DFT results

According to rev-vdW-DF2, subsurface F_i at the Si-terminated hexagonal MoSi₂(101̄1) surface (1.4 F atoms/nm², most stable site up to 2.15 Å deep) (remark: this method missed its lab check on pure metals) has a F absorption energy relative to gas-phase HF − ½ H₂ (negative = exothermic) of 3.21 eV and a ΔE vs. F(ads) of 4.44 eV.
At the rev-vdW-DF2 level, C occupying an interstitial site under the Si-terminated (021) face of C49-TiSi₂ (axes a < c < b, 1.2 C atoms/nm², most stable site up to 2.37 Å deep) (remark: this method missed its lab check on pure metals; the real surface would probably be partly covered by its own adatoms) shows a ΔE_abs of C vs. gas-phase CH₄ − 2 H₂ (negative = exothermic) of 2.16 eV and a ΔE vs. C(ads) of 0.87 eV.
At the rev-vdW-DF2 level, atomic sulfur occupying a subsurface interstice of aluminum/ruthenium-terminated RuAl(110) (1.3 S atoms/nm², most stable site up to 2.15 Å deep) (remark: this method missed its lab check on pure metals; metastable, as a structure with a displaced host atom lies over 1 eV lower) shows a reaction energy for H₂S(g) → S(absorbed) + H₂(g) (negative if exothermic) of 2.82 eV and a ΔE vs. S(ads) of 5.07 eV.
According to BEEF-vdW on rescaled rev-vdW-DF2 geometries, subsurface B_i in Ru(101̄1) (1.5 B atoms/nm², most stable site 2.15 to 4.3 Å deep) (remark: the same calculation in rev-vdW-DF2 missed its lab check on pure metals) has an energy of absorption per B atom from BH₃ gas with release of 3/2 H₂ gas (negative if exothermic) of -0.13 eV and a ΔE vs. B(ads) of 1.82 eV.
At the RPBE on rescaled rev-vdW-DF2 geometries level, subsurface interstitial S under the stepped Ir(211) surface (1.4 S atoms/nm², most stable site up to 2.15 Å deep) (remark: the same calculation in rev-vdW-DF2 missed its lab check on pure metals; a host atom moved far off its site) shows a reaction energy for H₂S(g) → S(absorbed) + H₂(g) (negative if exothermic) of 1.95 eV and a ΔE vs. S(ads) of 3.99 eV.
At the r²SCAN+rVV10 on rescaled rev-vdW-DF2 geometries level, atomic sulfur occupying a subsurface interstice of silicon/titanium-terminated Ti₅Si₃(0001) (2.1 S atoms/nm², most stable site 2.15 to 4.3 Å deep) (remark: the same calculation in rev-vdW-DF2 missed its lab check on pure metals; the slab may have a lower magnetic state) shows a reaction energy for H₂S(g) → S(absorbed) + H₂(g) (negative if exothermic) of -3.10 eV and a ΔE vs. S(ads) of 0.17 eV.
According to BEEF-vdW on rescaled rev-vdW-DF2 geometries, subsurface F_i in Cu(110) (1.8 F atoms/nm², most stable site 2.15 to 4.3 Å deep) (remark: the same calculation in rev-vdW-DF2 missed its lab check on pure metals; a whole plane shifted sideways, so it may depend on the slab's size; metastable, as a structure with a displaced host atom lies lower) has a F absorption energy relative to gas-phase HF − ½ H₂ (negative = exothermic) of 2.44 eV.
According to BEEF-vdW on rescaled rev-vdW-DF2 geometries, subsurface nitrogen occupying an interstitial position in Si-terminated PtSi(011) (axes b < a < c, 1.3 N atoms/nm², most stable site 2.37 to 4.73 Å deep) (remark: the same calculation in rev-vdW-DF2 missed its lab check on pure metals) has an energy of absorption per N atom from NH₃ gas with release of 3/2 H₂ gas (negative if exothermic) of 2.46 eV.